Calculations on K3FeTe2O9 (P6_3/mmc, hexagonal) with r2SCAN meta-GGA yield a maximum local magnetic moment of 3.94 μB, a spontaneous magnetization of 0.00 T and a magnetic energy difference ΔE = E_other − EFM (lowest-energy other order) of -35 meV per magnetic atom. With r2SCAN+U, we obtain for Lu2Cr2O7 (C2/m, monoclinic) a maximum local magnetic moment of 1.51 μB, a spontaneous magnetization of 0.00 T and a magnetic energy difference ΔE = E_other − EFM (lowest-energy other order) of -47 meV per magnetic atom.